rhombohedral MgSnCS (space group No. 160) was studied in PET-MAD-S 1.6 (machine-learned potential), where its elastic constant C44 equals 19.29 GPa, its Poisson's ratio (Hill) equals 0.302, its longitudinal sound speed in the polycrystalline material equals 4.836 km s⁻¹, its transverse elastic wave velocity in the polycrystal equals 2.575 km s⁻¹ and its Debye temperature from elastic wave velocities equals 312.8 K.